{"formula": "BeZn2Te3", "sg": "Imm2", "case": "(100) surface, 10.4 Å film", "xc": "PBEsol+D3", "CBM depth below vacuum [eV]": 3.21}
{"formula": "Ni₄CuAl₅", "sg": "P4/mmm, tetragonal", "xc": "MACE-MPA-0 (machine-learned potential)", "Voigt–Reuss–Hill shear modulus [GPa]": 62.83, "Young's modulus (Voigt–Reuss–Hill average) [GPa]": 166.9, "elastic stiffness c11 [GPa]": 203.5, "elastic stiffness c12 [GPa]": 141.9, "elastic stiffness c13 [GPa]": 145.1, "elastic stiffness c33 [GPa]": 189.8}
{"formula": "Ni2AgAl3", "sg": "P3m1", "case": "neutral Al vacancy (site 2 of 3), 24-atom cell, from the pure elements", "xc": "optB86b-vdW", "remark": "doubtful: it includes the strain energy of another functional's geometry", "defect formation energy [eV]": 1.68}
{"formula": "ordered Mg₀.₅Zn₀.₅O", "sg": "P4/nmm, tetragonal", "case": "Cu incorporated on the Zn sublattice, substituted fraction x = 1/8", "xc": "LDA", "remark": "doubtful: the run may have ended in a false, metastable or unconverged electronic or spin state", "M_tot per cell [μ_B]": 0.000, "maximum site-projected spin moment [μ_B]": 0.000}
{"formula": "Ga₂NAs", "sg": "Pm, monoclinic", "case": "O incorporated on the N sublattice (site 3 of 3), substituted fraction x = 1/6", "xc": "r2SCAN", "energy of substitution [eV]": -2.61}
{"formula": "Mg2CdS2Se", "sg": "Cmc21", "case": "(100) surface, 12.3 Å film", "xc": "HSE06", "E_surf [J m⁻²]": 0.55}
{"formula": "Bi₃SbO₂S₄", "sg": "Cm, monoclinic", "xc": "HSE06", "calculated bandgap energy [eV]": 2.00}
{"formula": "Fe4Co3PtNi2", "sg": "Amm2", "case": "neutral Fe vacancy (site 1 of 4), 50-atom cell", "xc": "r2SCAN", "DOS within ~0.4 eV of E_F [states/eV per atom]": 0.760, "spin polarization near the Fermi level [%]": -64.38, "M_tot per cell [μ_B]": 88.68, "maximum site-projected spin moment [μ_B]": 2.982}